Calculated properties

When monoclinic Co$_{2}$VS$_{3}$ (space group #11) is calculated with r2SCAN+rVV10, the effective mass of holes in the b direction is 0.61 m_e, the effective mass of holes at 25° to the bc-plane normal is 3.9 m_e and the effective hole mass 7° away from the [10$\bar{1}$] direction is 11 m_e.
We ran r²SCAN on orthorhombic Sc$_{3}$Mg$_{4}$Al (space group #71) and found that its average Bader charge of Sc is 1.06 e, its average Bader charge of Mg is -0.12 e and its average Bader charge of Al is -2.72 e.
When Ba2LaCu3O6 (space group P4/mmm) is calculated with r2SCAN+U, the average Bader charge of Ba is 1.54 e, the average Bader charge of La is 2.12 e, the average Bader charge of Cu is 0.86 e and the average Bader charge of O is -1.29 e.
When CsYbAlTe3 (space group Cmcm) is calculated with r2SCAN+rVV10, the Al quadrupolar coupling constant C$_{Q}$ (absolute value) is 7.16 MHz and the highest-frequency Al NQR line is 1.97 MHz.
When tetragonal HfTi$_{2}$Pd$_{4}$Sb$_{4}$ (space group #121) is calculated with r²SCAN, the occupation n_5d per Hf atom is 2.9, the normalized first moment of the occupied Hf 5d projected density of states about the VBM is -2.55 eV, the occupation n_3d per Ti atom is 2.8, the normalized first moment of the occupied Ti 3d projected density of states about the VBM is -1.78 eV, the occupation n_4d per Pd atom is 9.2 and the normalized first moment of the occupied Pd 4d projected density of states about the VBM is -3.90 eV.
When cubic PdAs$_{3}$ (space group #204) is calculated with r²SCAN, the reflectance (λ = 450 nm) is 51 %, the reflectance (λ = 550 nm) is 54 %, the reflectance (λ = 633 nm) is 53 % and the reflectance (λ = 650 nm) is 52 %.
We ran r²SCAN on Sc5RhPt2 (space group Pbam) and found that its unscreened Drude plasma frequency ħω_p is 2.39 eV, its unscreened plasma energy (minimum over polarisation directions) is 2.10 eV, its lowest plasmon frequency is 12.09 eV, its LSPR quality factor −ε′/ε″ (λ = 633 nm) is 0.07, its solar energy absorption of an opaque layer is 46 % and its daylight transmittance of a 10 nm film is 34 %.
When AgFeO2 (space group C2/c) is calculated with r2SCAN+U, the E above hull is 54 meV atom⁻¹ and the mass per unit volume is 6.60 g cm⁻³. Measurements on AgFeO2 (delafossite, R-3m) find a density of 6.39 g/cm³ (single crystal, Berman balance in toluene).
We ran HSE on monoclinic Rb$_{2}$NaBO$_{3}$ (space group #5) and found that its calculated energy band gap is 4.39 eV.
When Cr2NiPt9 (space group P4/mmm) is calculated with r²SCAN, the mass per unit volume is 18.1 g cm⁻³.
We ran r²SCAN on tetragonal ReGaSi (space group #129) and found that its bulk/shear modulus ratio is 1.29, its longitudinal speed of sound is 6.23 km/s, its shear wave velocity is 3.85 km/s, its mean acoustic wave velocity is 4.24 km/s, its Debye temperature is 529 K and its κ$_{min}$ is 1.4 W m-1 K-1.
When Cs₃La₃US₈ (space group R-3m, No. 166) is calculated with r2SCAN+rVV10, the saturation magnetisation μ_0M_s is 0.046 T.
We ran r²SCAN on tetragonal Pt$_{5}$AlGe (space group #123) and found that its average Bader volume per Pt atom is 18.5 Å3, its average Bader volume per Al atom is 5.1 Å3 and its average Bader volume per Ge atom is 11.3 Å3.
When hexagonal ScRh$_{6}$As$_{4}$ (space group #187) is calculated with r²SCAN, the interband imaginary permittivity ε″ at 0.5 eV is 45, the interband imaginary permittivity ε″ at 0.75 eV is 30, the interband imaginary permittivity ε″ at 1 eV is 21, the interband imaginary permittivity ε″ at 1.25 eV is 23, the interband imaginary permittivity ε″ at 1.5 eV is 21 and the interband imaginary permittivity ε″ at 2 eV is 22.
When K2Cu3ZrF12 (space group C2) is calculated with r2SCAN+U, the occupation n_2p per F atom is 5.7 and the normalized first moment of the occupied F 2p projected density of states about the VBM is -2.78 eV.
When monoclinic Rb$_{3}$As$_{2}$ (space group #15) is calculated with r2SCAN+rVV10, the arsenic site moment is 0.16 Bohr magnetons.